DFT results

compound & space group & functional & remark & energy of mixing from CaHOF and ZnHOF in the R3m structure [meV/atom] \\
\hline
ZnCa$_2$H$_3$O$_3$F$_3$ & Cm & SevenNet-0+D3(BJ) (machine-learned potential) & doubtful: the cell and its end members may not have kept one structure & -0.774 \\
Zn$_2$CaH$_3$O$_3$F$_3$ & Cm & SevenNet-0+D3(BJ) (machine-learned potential) & - & 0.448 \\